Simulation summary

Crystal, Symmetry, System, Method, Remark, Result
tetragonal ordered Ge0.5Si2.5N4, "I-4, #82", +1% (110) biaxial strain, DFT (r2SCAN), doubtful, orientationally averaged effective hole mass (harmonic average) 1.367 m₀
Zn3STe2, C222, -1.2% biaxial strain in the (001) plane, DFT-PBEsol, -, orientationally averaged effective hole mass (harmonic average) 0.227 m₀; energy relative to the unstrained structure 1.982 meV/atom; ⟨σ_∥⟩ (tension positive) -0.940 GPa
monoclinic Hf2ZrTiS8 (hafnium zirconium titanium sulfide), "P2/m, #10", "+1.12% shear, axes [010] and [001]", PBE+D3(BJ), -, orientationally averaged effective hole mass (harmonic average) 0.553 m₀; energy relative to the unstrained structure 0.072 meV/atom; shear component of the stress tensor 0.158 GPa
Ge2HfTiO6, I4mm, at 6 GPa, DFT-PBEsol, -, orientationally averaged effective hole mass (harmonic average) 0.594 m₀
cubic Sr2HfPbO6 (strontium hafnium lead oxide), "Fm-3m, #225", at a pressure of 1.5 GPa, mBJ, doubtful, orientationally averaged effective hole mass (harmonic average) 0.719 m₀
Zr3PtS8, R-3m, -, DFT-PBE, -, orientationally averaged effective hole mass (harmonic average) 0.674 m₀
tetragonal Br2Li4Se2Sr, "P4/mmm, #123", "+1.5% strain along the [110] axis, no transverse cell relaxation", DFT-PBE, -, orientationally averaged effective hole mass (harmonic average) 0.870 m₀; energy relative to the unstrained structure 0.726 meV/atom; uniaxial tensile stress (negative in compression) 0.664 GPa
monoclinic Al2Cu2Se3Te, "C2, #5", "+1.6% strain along the [100] axis, no transverse cell relaxation", DFT-PBE, -, orientationally averaged effective hole mass (harmonic average) 0.291 m₀; energy relative to the unstrained structure 1.722 meV/atom; uniaxial tensile stress (negative in compression) 1.509 GPa
rhombohedral Be2Mg2Se3Te, "R3m, #160", -, DFT-PBE, -, orientationally averaged effective hole mass (harmonic average) 0.438 m₀
monoclinic ordered Sn0.25Ge0.75Se, "Pm, #6", -2.4% [010] uniaxial strain, rev-vdW-DF2, -, orientationally averaged effective hole mass (harmonic average) 0.323 m₀; energy relative to the unstrained structure 2.327 meV/atom; uniaxial tensile stress (negative in compression) -1.248 GPa
magnesium monoxide, -, -, DFT-PBEsol, -, orientationally averaged effective hole mass (harmonic average) 0.840 m₀
Y2BiSbO7, Imma, -, DFT-PBE, doubtful, orientationally averaged effective hole mass (harmonic average) 1.807 m₀
cubic perovskite caesium lead chloride, -, -, DFT-PBEsol, -, orientationally averaged effective hole mass (harmonic average) 0.178 m₀
cubic potassium hexabromostannate(IV), -, with the lattice vectors of K2SeBr6, GLLB-SC, doubtful, orientationally averaged effective hole mass (harmonic average) 1.161 m₀
cubic perovskite caesium cadmium fluoride, "Pm-3m, #221", -, DFT (r2SCAN), doubtful, orientationally averaged effective hole mass (harmonic average) 0.987 m₀
monoclinic BN2Na3, "P21/c, #14", +0.8% (100) biaxial strain, DFT-PBEsol, -, orientationally averaged effective hole mass (harmonic average) 3.429 m₀; energy relative to the unstrained structure 0.387 meV/atom; ⟨σ_∥⟩ (tension positive) 0.635 GPa
monoclinic ordered CdSe0.75Te0.25, "Cm, #8", "+2.25% shear, axes [010] and [100]", DFT-PBEsol, doubtful: the gap is so narrow that the bands may be inverted, orientationally averaged effective hole mass (harmonic average) 0.103 m₀
monoclinic YSc2In2N5 (yttrium scandium indium nitride), "Cm, #8", +2% (001) biaxial strain, DFT-PBEsol, -, orientationally averaged effective hole mass (harmonic average) 0.730 m₀; energy relative to the unstrained structure 10.14 meV/atom; ⟨σ_∥⟩ (tension positive) 6.414 GPa
Hf2ZrSiO8, I-4m2, -, DFT (r2SCAN), -, orientationally averaged effective hole mass (harmonic average) 2.742 m₀
trigonal ordered Al0.875Ga0.125N, "P3m1, #156", -, LAK, -, orientationally averaged effective hole mass (harmonic average) 0.810 m₀
ScGe2SbSe5, P3m1, -, rev-vdW-DF2, -, orientationally averaged effective hole mass (harmonic average) 0.847 m₀
orthorhombic ordered Zr0.5Ti0.5O2, "Pmn21, #31", -, DFT-PBEsol, doubtful, orientationally averaged effective hole mass (harmonic average) 4.410 m₀
monoclinic cesium strontium chloride, "Cm, #8", -, DFT (LDA), doubtful, orientationally averaged effective hole mass (harmonic average) 1.950 m₀
GaInSSe, -, "two-dimensional crystal, biaxial strain ε_∥ = +0.5%", MS2, -, orientationally averaged effective hole mass (harmonic average) 0.307 m₀